Computed values

| Formula | Symmetry | Case | Functional | Remark | Result |
|---|---|---|---|---|---|
| Ge5C3 | Cm, monoclinic | (001) biaxial strain, ε = -1% | r2SCAN | - | DOS near EF (about ±0.2 eV) 0.110 states/eV per atom; ΔE vs. the undeformed cell 2.012 meV atom⁻¹; average in-plane stress (tensile positive) -2.226 GPa |
| NiZn2Si | I4/mmm, tetragonal | in the unit cell of NiCu2Si | LDA (VWN) | - | DOS near EF (about ±0.2 eV) 0.350 states/eV per atom; Fermi velocity averaged over the Fermi surface 6.928 10⁵ m/s; largest single-site spin moment (m_max) 0.000 μ_B |
| ScCoC2 | Amm2, orthorhombic | - | HSE06 | - | DOS near EF (about ±0.2 eV) 0.190 states/eV per atom; VRH shear modulus G 100.3 GPa; Hill-averaged Young's modulus 257.1 GPa; Poisson's ratio from the Hill-averaged bulk and shear moduli 0.282; isotropic aggregate VP 7.995 km/s; vt (polycrystal) 4.406 km/s |
| Ni2CuSn | I4/mmm, tetragonal | (001) biaxial strain, ε = +1% | LDA+SOC | - | DOS near EF (about ±0.2 eV) 0.590 states/eV per atom; Fermi velocity averaged over the Fermi surface 5.134 10⁵ m/s |
| PtCu | Pmmn, orthorhombic | in the unit cell of PtPd | LDA | - | DOS near EF (about ±0.2 eV) 0.930 states/eV per atom; Fermi velocity averaged over the Fermi surface 3.383 10⁵ m/s |
| HfTaGaC | P-3m1, trigonal | (11-20) biaxial strain, ε = +0.5% | PBEsol | - | DOS near EF (about ±0.2 eV) 0.280 states/eV per atom; ΔE vs. the undeformed cell 0.828 meV atom⁻¹; average in-plane stress (tensile positive) 1.808 GPa |
| Ta6Te3S | Amm2, orthorhombic | -3% strain applied along the [010] axis | HSE06+D3(BJ) | - | DOS near EF (about ±0.2 eV) 0.447 states/eV per atom; σ (uniaxial, tension positive) -8.141 GPa |
| 4H hexagonal Ag | - | (0001) biaxial strain, ε = +1% | PBEsol | - | DOS near EF (about ±0.2 eV) 0.274 states/eV per atom; Fermi velocity averaged over the Fermi surface 13.48 10⁵ m/s; average in-plane stress (tensile positive) 1.887 GPa |
| AgSn | Pmma, orthorhombic | - | LDA (VWN) | - | DOS near EF (about ±0.2 eV) 0.318 states/eV per atom; Fermi velocity averaged over the Fermi surface 10.78 10⁵ m/s |
| Nb4RuMo3 | P4/mmm | - | r2SCAN | - | DOS near EF (about ±0.2 eV) 0.587 states/eV per atom |
| MnFe2Ni | I4/mmm, tetragonal | (001) biaxial strain, ε = +2% | r2SCAN | doubtful: it relaxed to a cell whose proportions differ from the given one's by over 8% | DOS near EF (about ±0.2 eV) 0.764 states/eV per atom; Fermi velocity averaged over the Fermi surface 3.604 10⁵ m/s; spin polarization near the Fermi level -60.48 %; largest single-site spin moment (m_max) 3.572 μ_B; ΔE vs. the undeformed cell 7.103 meV atom⁻¹; average in-plane stress (tensile positive) 4.457 GPa |
| CaCu2P2 | P-3m1, trigonal | - | r2SCAN | - | DOS near EF (about ±0.2 eV) 0.661 states/eV per atom |
| MgZrZn | P4/nmm, tetragonal | (001) biaxial strain, ε = +1.2% | LDA | - | DOS near EF (about ±0.2 eV) 0.626 states/eV per atom; average in-plane stress (tensile positive) 1.150 GPa |
| BiTeSe | C2/m, monoclinic | in the unit cell of SbTeSe | PBEsol | - | DOS near EF (about ±0.2 eV) 0.578 states/eV per atom |
| MoIn4 | Im-3m | - | HSE06 | - | DOS near EF (about ±0.2 eV) 0.037 states/eV per atom; VRH shear modulus G 55.86 GPa; Hill-averaged Young's modulus 135.5 GPa; stiffness matrix element C11 145.4 GPa; stiffness matrix element C12 45.43 GPa; stiffness matrix element C44 60.18 GPa |
| Hf3MnO | Pm-3m, cubic | - | PBEsol+SOC | - | DOS near EF (about ±0.2 eV) 0.674 states/eV per atom; largest single-site spin moment (m_max) 3.055 μ_B; maximum absolute m_orb over all atomic sites 0.016 μ_B |
| YTiAl4 | F-43m | - | HSE06 | - | DOS near EF (about ±0.2 eV) 0.339 states/eV per atom; VRH shear modulus G 73.07 GPa; Hill-averaged Young's modulus 176.0 GPa; stiffness matrix element C11 210.3 GPa; stiffness matrix element C12 43.84 GPa; stiffness matrix element C44 66.98 GPa |
| MgMnCo2 | P4/mmm, tetragonal | (001) biaxial strain, ε = -1.5% | LDA | - | DOS near EF (about ±0.2 eV) 0.917 states/eV per atom; Fermi velocity averaged over the Fermi surface 1.856 10⁵ m/s; spin polarization near the Fermi level 53.83 %; largest single-site spin moment (m_max) 1.884 μ_B |
| CoAl3 | Cmcm, orthorhombic | - | r²SCAN+rVV10 | - | DOS near EF (about ±0.2 eV) 0.421 states/eV per atom |
| MoRuGe | P-6m2, hexagonal | - | PBEsol+SOC | - | DOS near EF (about ±0.2 eV) 0.380 states/eV per atom; Fermi velocity averaged over the Fermi surface 5.101 10⁵ m/s |
| SrPt3P | I4mm, tetragonal | - | r2SCAN | - | DOS near EF (about ±0.2 eV) 0.693 states/eV per atom; Drude plasma energy ħω_p averaged over directions 3.733 eV; ωp (basal plane) 3.497 eV; ωp ∥ c 4.166 eV; direction-averaged ρλ 12.79 10⁻¹⁶ Ω m²; basal-plane ρλ 14.54 10⁻¹⁶ Ω m² |
| Ti4NiCu | P4/mmm, tetragonal | - | PBEsol | - | DOS near EF (about ±0.2 eV) 0.628 states/eV per atom; VRH shear modulus G 60.53 GPa; Hill-averaged Young's modulus 159.4 GPa; stiffness matrix element C11 232.0 GPa; stiffness matrix element C12 82.76 GPa; stiffness matrix element C13 125.6 GPa |
| YCo2Si2 | I4/mmm | on the lattice of YAu2Si2 | PBEsol+SOC | - | DOS near EF (about ±0.2 eV) 0.671 states/eV per atom; largest single-site spin moment (m_max) 0.641 μ_B; maximum absolute m_orb over all atomic sites 0.031 μ_B |
| Sc6O | P-31m | at 0.5 GPa | WC | - | DOS near EF (about ±0.2 eV) 1.535 states/eV per atom |
| SrAu5 | P6/mmm, hexagonal | - | SCAN | doubtful | DOS near EF (about ±0.2 eV) 0.406 states/eV per atom |
| B19 MoPt | - | +1.2% [010]/[001] shear strain | LDA | - | DOS near EF (about ±0.2 eV) 0.731 states/eV per atom; Fermi velocity averaged over the Fermi surface 3.801 10⁵ m/s; ΔE vs. the undeformed cell 0.945 meV atom⁻¹; τ 1.746 GPa |
| HfWGa4 | F-43m, cubic | - | LDA | - | DOS near EF (about ±0.2 eV) 0.632 states/eV per atom |
| Zr4TiZn | P4/mmm, tetragonal | - | r2SCAN | - | DOS near EF (about ±0.2 eV) 1.223 states/eV per atom |
| Ba2CuAu | R3m | - | PBEsol | - | DOS near EF (about ±0.2 eV) 0.675 states/eV per atom; Fermi velocity averaged over the Fermi surface 3.594 10⁵ m/s; VRH shear modulus G 8.22 GPa; Hill-averaged Young's modulus 21.62 GPa; stiffness matrix element C11 47.49 GPa; stiffness matrix element C12 21.89 GPa |
| Mg3Ca | I4/mmm | - | optPBE-vdW | - | DOS near EF (about ±0.2 eV) 0.628 states/eV per atom |
| Ti5AgAl4 | P4/mmm, tetragonal | - | r2SCAN | - | DOS near EF (about ±0.2 eV) 0.813 states/eV per atom |
| CuAsS | P-3m1, trigonal | (10-10) biaxial strain, ε = -1.6% | r2SCAN | - | DOS near EF (about ±0.2 eV) 0.250 states/eV per atom; ΔE vs. the undeformed cell 3.373 meV atom⁻¹; average in-plane stress (tensile positive) -1.904 GPa |